{"formula": "Li4AsN3", "sg": "Ibca", "case": "(100) surface", "xc": "DFT-r2SCAN", "remark": "may be polar", "surface energy [J/m2]": 1.39}
{"formula": "Na2Se2O7(201) surface", "sg": "No. 62", "xc": "DFT-r2SCAN", "surface energy [J/m2]": 0.21}
{"formula": "Mn7Bi5O18(101) surface", "sg": "No. 2", "xc": "DFT-r2SCAN", "surface energy [J/m2]": 0.42}
{"formula": "MgGaCl3", "sg": "R-3c", "case": "(01-12) surface", "xc": "DFT-r2SCAN", "surface energy [J/m2]": 0.18}
{"formula": "calcite-type AlBO3", "sg": "R-3c", "case": "(10-14) surface", "xc": "DFT-r2SCAN", "surface energy [J/m2]": 1.06}
{"formula": "CdSrFr2At6(100) surface", "sg": "No. 14", "xc": "r2SCAN+rVV10", "surface energy [J/m2]": 0.19}
{"formula": "Nb3Al", "sg": "P42/n", "case": "(110) surface", "xc": "DFT-r2SCAN", "surface energy [J/m2]": 1.90}
{"formula": "IrGa2O6(2-1-12) surface", "sg": "No. 149", "xc": "DFT-r2SCAN", "surface energy [J/m2]": 0.90}
{"formula": "Al2Ge2O7", "sg": "P-1", "case": "(-143) surface", "xc": "DFT-r2SCAN", "surface energy [J/m2]": 1.28}
{"formula": "Fe4Si5O5(PO4)(P2O7)5", "sg": "P1", "case": "(-111) surface", "xc": "r2SCAN+U", "remark": "perhaps lowered by a distortion", "surface energy [J/m2]": 1.10}
{"formula": "NiCo3Ta2(11-26) surface", "sg": "No. 166", "xc": "DFT-r2SCAN", "surface energy [J/m2]": 2.93}
{"formula": "PaOs3B", "sg": "Pm-3m", "case": "(221) surface", "xc": "DFT-r2SCAN", "surface energy [J/m2]": 2.78}
{"formula": "CsRb2TlAt4", "sg": "R-3m", "case": "(11-23) surface", "xc": "r2SCAN+rVV10", "surface energy [J/m2]": 0.23}
{"formula": "Fe4LuP2(201) surface", "sg": "No. 136", "xc": "DFT-r2SCAN", "surface energy [J/m2]": 1.78}
{"formula": "TiMnH", "sg": "Pmma", "case": "(210) surface", "xc": "DFT-r2SCAN", "surface energy [J/m2]": 2.01}
{"formula": "AlCo2Si2(01-11) surface", "sg": "No. 156", "case": "no spin", "xc": "DFT-r2SCAN", "surface energy [J/m2]": 1.85}
{"formula": "MnCs3Cl5(100) surface", "sg": "No. 140", "xc": "r2SCAN+U", "surface energy [J/m2]": 0.16}
{"formula": "Ru4Co3RbO12(100) surface", "sg": "No. 204", "xc": "DFT-r2SCAN", "surface energy [J/m2]": 1.33}
{"formula": "Rh2MnSi", "sg": "Fm-3m", "case": "(211) surface", "xc": "DFT-r2SCAN", "surface energy [J/m2]": 1.96}
{"formula": "SrNiO2", "sg": "Cmcm", "case": "(101) surface, no spin", "xc": "r2SCAN+U", "surface energy [J/m2]": 1.11}
{"formula": "Al10Co3Fe7(10-1) surface", "sg": "No. 10", "xc": "DFT-r2SCAN", "surface energy [J/m2]": 2.19}
{"formula": "AlTaOs2(10-10) surface", "sg": "No. 164", "xc": "DFT-r2SCAN", "surface energy [J/m2]": 3.35}
{"formula": "WN", "sg": "P63mc", "case": "(20-21) surface", "xc": "DFT-r2SCAN", "surface energy [J/m2]": 1.99}
{"formula": "CuAg3TeS(110) surface", "sg": "No. 199", "xc": "r2SCAN+rVV10", "remark": "may be polar", "surface energy [J/m2]": 0.49}
{"formula": "zinc blende MgTe(110) surface", "xc": "r2SCAN+rVV10", "surface energy [J/m2]": 0.47}
{"formula": "Pd3NiFe4(100) surface", "sg": "No. 139", "xc": "DFT-r2SCAN", "surface energy [J/m2]": 2.04}
{"formula": "antiperovskite Ca3SnO", "sg": "Pm-3m", "case": "(110) surface", "xc": "DFT-r2SCAN", "surface energy [J/m2]": 0.95}
{"formula": "MnRe3W10Ti2(12-32) surface", "sg": "No. 166", "xc": "DFT-r2SCAN", "surface energy [J/m2]": 3.48}
{"formula": "SnRu3NbSb3(11-23) surface", "sg": "No. 146", "xc": "r2SCAN+rVV10", "surface energy [J/m2]": 1.03}
{"formula": "Rh5Re2Nb(001) surface", "sg": "No. 59", "xc": "DFT-r2SCAN", "surface energy [J/m2]": 2.64}
{"formula": "Mo2O3(01-12) surface", "sg": "No. 167", "xc": "r2SCAN+U", "surface energy [J/m2]": 1.54}
{"formula": "Ga2RhCo3V2(211) surface", "sg": "No. 224", "xc": "DFT-r2SCAN", "surface energy [J/m2]": 2.45}